The (100) facet of NiAg$_{2}$Al$_{4}$ (I4mm) (7.1 Å slab) was studied in r²SCAN (remark: doubtful: the cells may differ in a second way, such as a distortion that only some of them made, so their differences needn't come from the stated change), where its work function equals 4.26 eV.
Within HSE06, neutral antisite Zn on the Se sublattice (site 3 of 3) in ZnAl$_{2}$Se$_{3}$Te (P1) (calculated in a cell of 35 atoms) is found to have a mean outward shift of the defect site's first shell of neighbours of -0.079 Å and a largest shift of a host atom of 0.867 Å.
Within SOGGA, In replacing Al (next to 4 N) in Al$_{5}$N$_{4}$As (Cm) (1-in-15 replacement) is found to have a density of states within about 0.4 eV of the Fermi level of 0.090 states/eV per atom.
Within PET-OMAD-S (machine-learned potential), Pd$_{3}$Te$_{4}$ (R$\bar{3}$m) is found to have a volume of 22.8 Å³/atom.
Zr$_{4}$Co$_{3}$NiGe$_{4}$ (I$\bar{4}$2m) was studied in r²SCAN, where its net moment equals 0.27 μB/atom.
Within HSE06, As substituting for S (5-fold site) in Na2GeS3 (P21/c) (1 in 12) is found to have a calculated widest gap near the Fermi level of 1.387 eV, a calculated gap between filled and empty levels of 1.387 eV, a net spin moment of the cell of 1 μB and a largest spin moment on one atom of 0.399 μB.
Within SCAN+rVV10, a (111) slab of Mg$_{3}$Ga (~12 Å thick, outermost Ga replaced by In) is found to have a calculated band gap of 0.00 eV.
Within r2SCAN+rVV10, the (101) facet of CaCoSb$_{2}$ (P4/nmm) (7.8 Å slab) (remark: doubtful: it includes the strain energy of another functional's geometry) is found to have a surface energy of 0.73 J/m2.
Within PBEsol, the (11$\bar{2}$0) facet of ordered Hf$_{2}$CSi$_{0.5}$Ge$_{0.5}$ (P$\bar{6}$m2) (4.9 Å slab) is found to have a surface energy of 2.49 J/m2.
Within r²SCAN, Hg replacing Al (site 4 of 6) in Al$_{6}$P$_{3}$AsSb$_{2}$ (P3m1) (1-in-18 replacement) (remark: doubtful) is found to have a substitution energy of 1.34 eV.
Ca replacing Ru in orthorhombic ruthenium diboride (1-in-8 replacement) was studied in PBEsol, where its density of states within about 0.4 eV of the Fermi level equals 0.286 states/eV per atom.
Within HSE06, the (100) facet of Cd$_{2}$ZnTe$_{3}$ (C2) (13.5 Å slab) is found to have a surface energy of 0.24 J/m2.
Within rVV10, Pt$_{8}$Ag (P$\bar{3}$1m) is found to have a density of states within about 0.2 eV of the Fermi level of 1.477 states/eV per atom.
A (100) slab of TiPd (~11 Å thick, outermost Pd replaced by Ni) was studied in MS-B86bl, where its density of states within about 0.2 eV of the Fermi level equals 1.133 states/eV per atom.
Fe5Ni (P-1) was studied in r²SCAN, where its bulk modulus equals 185 GPa.
Within r²SCAN, Al replacing Si (site 4 of 5) in Sn$_{5}$Ge$_{2}$Si$_{5}$ (Pm) (10% Al doping) is found to have a density of states within about 0.4 eV of the Fermi level of 0.148 states/eV per atom.
Within LDA, Mn5Si3-type pentatitanium trisilicide is found to have a density of states within about 0.4 eV of the Fermi level of 0.682 states/eV per atom.
A (010) slab of Ba$_{3}$Cu$_{2}$O$_{5}$ (~8 Å thick, indexed on the ordered crystal's axes, outermost Ba replaced by Sr) was studied in HSEsol, where its ionization energy equals 4.08 eV.
Within PBEsol, ordered Na$_{0.5}$Li$_{0.5}$H$_{3}$Si$_{2}$O$_{6}$ (Cc) is found to have an energy of formation of -2.11 eV/atom.
LaPd$_{4}$Se$_{2}$ (P4$_{2}$/mnm) was studied in HISS, where its density of states within about 0.4 eV of the Fermi level equals 0.340 states/eV per atom.
Within r²SCAN, neutral antisite In on the Ni sublattice in Ni$_{4}$CuIn (F$\bar{4}$3m) (calculated in a cell of 24 atoms) (remark: not the ground state; doubtful) is found to have a mean outward shift of the defect site's first shell of neighbours of 0.068 Å and a largest shift of a host atom of 0.121 Å.
Mo replacing Ti in Ti$_{2}$TaMn (P4/mmm) (1-in-16 replacement) was studied in PET-OMAD-S (machine-learned potential), where its substitution energy equals 0.15 eV.
Within HSEsol, Li substituting for Pd in MgPd2Ag (P4/mmm) (1 in 16) (remark: doubtful: the average over energy may be far from the value at the Fermi level itself, and can even change the other way) is found to have a density of states within about 0.4 eV of the Fermi level of 0.217 states/eV per atom.
Within PBEsol, Sb substituting for Te (site 1 of 5) in Zn7Se2Te5 (Cm) (1 in 15) is found to have a substitution energy of 1.45 eV.